DFT results

PET-OMat-S+D3(BJ) (machine-learned potential) run on trigonal Mo4Se5Te3 (P3m1, no. 156) finished: mean atomic volume = 21 Å^3/atom
PBE+D4 run on InAlSb2 (I-42d), +3% biaxial strain in the (001) plane, other dimensions held finished: lowest zone-centre optic mode frequency (negative when imaginary) = 45.07 cm^-1
PET-OMat-S (machine-learned potential) run on trigonal cadmium germanium nitride (CdGeN2) (P3m1, no. 156) finished: mean atomic volume = 14 Å^3/atom
PBEsol run on orthorhombic CaPbZr2O6 (Pmm2, no. 25) (remark: doubtful) finished: harmonic average of the effective mass of holes over crystal directions = 2.304 m_0
PBEsol run on orthorhombic InGa2AlSb4 (Pmm2, no. 25) finished: Voigt–Reuss–Hill shear modulus = 27.18 GPa, isotropic Young's modulus in the Voigt–Reuss–Hill (VRH) scheme = 69.04 GPa, VRH Poisson's ratio = 0.270, empirical-model Hv = 4.104 GPa, longitudinal sound velocity vl (polycrystalline) = 4.041 km/s
LDA run on HgBa2Ca2Zn3O8 (P4/mmm) finished: ΔEf = -2.3 eV per atom
PBE run on rhombohedral Pd4Al3Si (R3, no. 146) finished: calculated Eg = 0.0 eV
SevenNet-l3i5+D3(BJ) (machine-learned potential) run on Hf4S7Se (P3m1) finished: mean atomic volume = 22 Å^3/atom
MACE-MPA-0+D3(BJ) (machine-learned potential) run on HfGeSi2O8 (Pmmm), at 5 GPa finished: mean atomic volume = 9 Å^3/atom
MACE-MPA-0 (machine-learned potential) run on CdZnO2 (R-3m) finished: energy difference ΔE with respect to the P-4m2 phase = 74.71 meV/atom
PBEsol run on Al2NP (R3m), -0.8% uniaxial strain along [1-100] finished: E_strain = 0.382 meV/atom, uniaxial stress (tension positive) = -1.119 GPa
LDA run on cubic silicon nitride (Si3N4) (Fd-3m, no. 227), in the Ge3N4 lattice (remark: doubtful) finished: harmonic average of the effective mass of holes over crystal directions = 0.807 m_0